First-principles data

1. monoclinic Mn2ZrF8·6H2O (C2/c): r2SCAN+U+rVV10 electrons per atom (filled shells, H 1s) 0.3, band centre from the valence band top (filled shells, H 1s) -7.91 eV, electrons per atom (filled shells, F 2p) 5.6, band centre from the valence band top (filled shells, F 2p) -4.17 eV
2. tetragonal AgVF6 (P42/mcm): r²SCAN electrons per atom (filled shells, Ag 4d) 9.9, band centre from the valence band top (filled shells, Ag 4d) -0.48 eV, electrons per atom (filled shells, V 3d) 2.6, band centre from the valence band top (filled shells, V 3d) -5.55 eV, electrons per atom (filled shells, F 2p) 5.5, band centre from the valence band top (filled shells, F 2p) -3.94 eV
3. hexagonal TaWSe4 (P-6m2): r2SCAN+rVV10 electrons per atom (filled shells, Ta 5d) 3.9, electrons per atom (filled shells, W 5d) 5.0, band centre from the Fermi level (filled shells, W 5d) -3.02 eV, electrons per atom (filled shells, Se 4p) 4.3, band centre from the Fermi level (filled shells, Se 4p) -3.36 eV
4. Zr2FeNiIr2Al2 (P-4m2): r²SCAN electrons per atom (filled shells, Zr 4d) 3.1, band centre from the Fermi level (filled shells, Zr 4d) -3.15 eV, electrons per atom (filled shells, Fe 3d) 6.9, band centre from the Fermi level (filled shells, Fe 3d) -1.65 eV, electrons per atom (filled shells, Ni 3d) 8.9, band centre from the Fermi level (filled shells, Ni 3d) -2.01 eV